Computed values

BeCu2I4 (I-42m) / DFT-r2SCAN / direction-averaged hole mass mh (harmonic mean) 0.738 m_0
MoW₃Se₄Te₄ (Pmm2) / DFT-r2SCAN (remark: doubtful) / direction-averaged hole mass mh (harmonic mean) 1.181 m_0
BaCaGe2O6 (Fm-3m) / DFT-r2SCAN (remark: doubtful) / direction-averaged hole mass mh (harmonic mean) 0.967 m_0
ordered Mg₀.₂Zn₀.₈S (I-4) / DFT-r2SCAN / direction-averaged hole mass mh (harmonic mean) 0.459 m_0
ordered GeS₀.₄Se₀.₆ (R-3m) / HISS (remark: doubtful) / direction-averaged hole mass mh (harmonic mean) 0.044 m_0
CuAuAgSbS₄ (P222) / MGGAC / direction-averaged hole mass mh (harmonic mean) 0.690 m_0
BiHAt₂ (P6₃/mmc) / r2SCAN+D3(BJ) / direction-averaged hole mass mh (harmonic mean) 0.253 m_0
Sn₂As₂STe₄ (P-3m1) / r2SCAN-L / direction-averaged hole mass mh (harmonic mean) 0.125 m_0
InAuHf (F-43m) / DFT-PBEsol (remark: doubtful: two programs disagree under PBEsol) / direction-averaged hole mass mh (harmonic mean) 0.695 m_0
VCu₃O₃Te (R3m) / LDA+U / direction-averaged hole mass mh (harmonic mean) 1.748 m_0 / polycrystalline shear modulus in the Voigt-Reuss-Hill approximation 18.04 GPa / aggregate Young's modulus Y (VRH) 47.07 GPa / c11 89.98 GPa / c12 40.77 GPa
NbCuAg₂Te₄ (P-42m) / DFT-PBEsol / direction-averaged hole mass mh (harmonic mean) 0.491 m_0 / polycrystalline shear modulus in the Voigt-Reuss-Hill approximation 14.85 GPa / aggregate Young's modulus Y (VRH) 37.61 GPa / c11 52.43 GPa / c12 12.31 GPa
Zn₂HgCd₂S₅ (R3m) / DFT-r2SCAN / direction-averaged hole mass mh (harmonic mean) 0.445 m_0
HgPb₃Te₄ (Pm) / TM / direction-averaged hole mass mh (harmonic mean) 0.349 m_0
HgZn₂CdSe₃Te (Cm) / DFT-HSE06 / direction-averaged hole mass mh (harmonic mean) 0.256 m_0 / excess enthalpy over a mechanical mixture of Cm CdZn₃Se₃Te and Cm CdHg₃Se₃Te 0.647 meV atom⁻¹
ScCsS₂ (C2/c) / DFT-r2SCAN / direction-averaged hole mass mh (harmonic mean) 1.619 m_0
Hg₂Cd₂S₃Se (Pmm2) / DFT-r2SCAN / direction-averaged hole mass mh (harmonic mean) 0.168 m_0
AlAgSiS₄ (I-4) / DFT-r2SCAN / direction-averaged hole mass mh (harmonic mean) 1.511 m_0
HgSnS₂ (R3m) / DFT-r2SCAN / direction-averaged hole mass mh (harmonic mean) 0.754 m_0
K₃TeO₄Cl (P-43m) / DFT-r2SCAN (remark: doubtful) / direction-averaged hole mass mh (harmonic mean) 8.160 m_0
Ac4N2SeO2 (C2/m) / DFT-HSE06 / direction-averaged hole mass mh (harmonic mean) 0.671 m_0
half-Heusler IrZrSb / DFT-PBEsol / direction-averaged hole mass mh (harmonic mean) 0.361 m_0 / polycrystalline shear modulus in the Voigt-Reuss-Hill approximation 74.45 GPa / aggregate Young's modulus Y (VRH) 194.1 GPa / c11 257.8 GPa / c12 118.2 GPa
BiAg₃K₃P (R3m) / r2SCAN+D3(BJ)-ATM+SOC / direction-averaged hole mass mh (harmonic mean) 0.561 m_0
Al₃PAs₂ (I-4m2) / DFT-PBEsol / direction-averaged hole mass mh (harmonic mean) 0.266 m_0 / polycrystalline shear modulus in the Voigt-Reuss-Hill approximation 41.69 GPa / aggregate Young's modulus Y (VRH) 106.0 GPa / c11 141.2 GPa / c12 32.32 GPa
Zn₅Hg₂MgTe₈ (P3m1) / TASK / direction-averaged hole mass mh (harmonic mean) 0.287 m_0